Q: What does r²SCAN give for a nearest-neighbor Ga_Hf–Sr_Hf pair in ordered Hf0.5Zr0.5O2 [Pc] (polar orthorhombic phase, Hf and Zr in alternate (001) planes, charge -3) (remark: such values missed their lab check, which had only other elements)?
A: The defect-induced change in the 3d binding energy of one zirconium atom 4.8 Å from the center of the defect (initial-state model, relative to the perfect crystal) is -0.64 eV.